According to hybrid DFT (HSE06), ordered Sn0.5Si0.25Ge0.25 in P63mc (remark: doubtful: it includes the strain energy of another functional's geometry) has an enthalpy of mixing ΔH_mix from the P63/mmc end members SnGe and SnSi of 5.337 meV/atom.